{"formula": "FeCoNi3", "sg": "Imm2", "xc": "r2SCAN meta-GGA", "computed energy band gap [eV]": 0.00}